Simulation summary

HSE06+D3 predicts that Br2GeLa2 (R-3m, rhombohedral) has a total magnetic moment per atom of 0.0 μ_B/atom.
r2SCAN+rVV10 gives lithium tetrafluoroborate (LiBF4) (P63, hexagonal) a total magnetic moment per atom of 0.0 μ_B/atom.
r²SCAN gives γ-bismuth tungstate a total magnetic moment per atom of 0.0 μ_B/atom.
r²SCAN gives B2OsSc (Pnma, orthorhombic) a total magnetic moment per atom of 0.0 μ_B/atom.
r²SCAN gives Zr2Rh (Fddd) a total magnetic moment per atom of 0.0 μ_B/atom.
r²SCAN predicts that calcium pyrovanadate (Ca2V2O7) (C2/m, monoclinic) has a total magnetic moment per atom of 0.0 μ_B/atom.
PBEsol predicts that BaP4Th3 (Pm-3m, cubic) has a total magnetic moment per atom of 0.0 μ_B/atom.
r2SCAN+rVV10 gives KPRu (P4/nmm, tetragonal) a total magnetic moment per atom of 0.0 μ_B/atom.
r2SCAN+rVV10 predicts that LaLiS4Sn (Ama2, orthorhombic) has a total magnetic moment per atom of 0.0 μ_B/atom.
r2SCAN+rVV10 gives PdTe2Ti (P3m1, trigonal) a total magnetic moment per atom of 0.0 μ_B/atom.
r²SCAN predicts that As2F18Na3Sb (R-3, rhombohedral) has a total magnetic moment per atom of 0.0 μ_B/atom.
r2SCAN+rVV10 predicts that P4PdS5 (Cm, monoclinic) has a total magnetic moment per atom of 0.0 μ_B/atom.